{"compound": "(001) Zr₈Bi surface", "space_group": "I4/mmm, tetragonal", "system": "8.4 Å thin film", "method": "HSE06", "theoretical E_gap [eV]": 0.00}
{"compound": "MgZr₃N₄", "space_group": "I4/mmm, tetragonal", "method": "r2SCAN+D3(BJ)", "theoretical E_gap [eV]": 0.00}